DFT results

When the (100) face of CrPuO3 (No. 62) (top layer 2 O, then Pu) is calculated with r2SCAN, the surface formation energy is 1.49 J/m^2.

We ran r2SCAN on the (10-1) face of Ca2PdCu (No. 11) (top layer Cu, then Ca) and found that its surface formation energy is 0.80 J/m^2.

We ran r2SCAN on the (010) face of Tm2Pt (No. 62) (top layer Tm2Pt, then Tm2Pt) and found that its surface formation energy is 1.23 J/m^2.

When the (001) face of Ag2Cu2TeO6 (No. 12) (top layer half a plane of Ag, then 2 O) is calculated with r2SCAN, the surface formation energy is 0.78 J/m^2.